First-principles data

compound, space group, theory, remark, energy of mixing from SnPtSSe3 and TiPtSSe3 in the C2/m structure [meV/atom]
Pt2SnTiS2Se6, Cm, PET-OMat-S (machine-learned potential), doubtful: it includes the strain energy of another functional's geometry, 19.18